Benchmark for Mn2B (Fddd)

### Density
| source | value | notes |
|---|---|---|
| r²SCAN | 7.799 g/cm³ | calculated |
| experiment | 7.19 g/cm³ | orthorhombic, FeCrB type, single crystal, X-ray diffraction |